Calculated properties

With TASK, we obtain for C substituting for O, with H added, near the a-HfO2/a-InGaZnO4 interface (6.7 Å into the a-InGaZnO4 from interface 1) (remark: one site in one model; a metastable level in HSE06; the glass itself may hold the carrier; the passivant doesn't stay bonded at the defect; a nearby site is lower; a lower state of another sort isn't counted; includes a wider rearrangement of the stack; an unsure charge correction; the same calculation in HSE06 missed its lab check) an Et − Ev (+7/+5), a-InGaZnO4 of 1.51 eV.